Calculated properties

Al2IrO6 (space group P42/mnm) by r2SCAN -> elongation of the equilibrium shape 1.81, flatness of the equilibrium shape 1, mean surface energy of the equilibrium shape 1.252 J/m², formation energy of a 5 nm particle -2.027 eV per atom
Cs3Zr2I9 (space group P63/mmc) by r2SCAN+rVV10 -> energy of formation -1.43 eV per atom
Tb2PdGe2 (space group C2/m) by r2SCAN -> volume 20.9 Å³ per atom
ordered Hg0.2Zn0.8S (space group R3m) by r2SCAN+rVV10 -> shear modulus 29 GPa, Young's modulus 76 GPa
beta-GeS2 (space group P21/c), Ga on the Ge site by the study of a defect (r2SCAN+rVV10, against HSE06's band edges, with one trapped carrier's self-interaction removed) -> defect's formation energy in mid-gap, under the growth that favours it 0.36 eV
Sc3CO2 (space group Immm) by r2SCAN+rVV10 -> bulk modulus 186 GPa
AgGa24B7N32 (space group P1) by r2SCANh (remark: the magnetic order is undecided) -> largest atomic moment 0.43 μB, magnetisation 0.04 T
Mg2CdO3 (space group P-3m1) by HSE06 -> energy of formation -2.16 eV per atom
FeSb2Se4 (space group C2/m), (101) slab by r2SCAN+rVV10 -> surface energy 0.38 J/m²
KAgCO3 (space group Ibca) by r2SCAN -> density 3.99 g/cm³, energy above competing phases -43 meV/atom, cohesive energy 4.72 eV/atom [experimental value: KAgCO3 (phase not stated): density 3.769 g/cm³]
ZnIn2SeS3 (space group P2/m) by r2SCAN+rVV10 -> energy of formation -0.80 eV per atom
Ni5Ir6 (space group P-1) by r2SCAN -> volume 12.7 Å³ per atom
NaInSe2 (space group I-42d) by HSE06 -> calculated band gap 2.34 eV
beta-Si3N4, Fe on the Si site by r2SCAN, against HSE06's band edges -> defect's donor level, below the conduction-band bottom 5.28 eV, defect's acceptor level, above the valence-band top 1.24 eV, defect's deepest level, from the nearer band edge 1.74 eV, peak of the defect's emission 3.46 eV, defect's classical barrier to capture 5.31 eV
fergusonite LaNbO4, (010) slab by r2SCAN -> adsorption energy of H2O on a metal or metalloid ion -0.93 eV, adsorption energy of NH3 on a metal or metalloid ion -0.90 eV, adsorption energy of H2O on a metal or metalloid ion less that of NH3 -0.03 eV
ZrRhCu2 (space group Pmmn), (010) slab by the study of adsorption in HSE06+D4 (starting from r2SCAN's structures) -> adsorption energy of H by HSE06+D4 -0.819 eV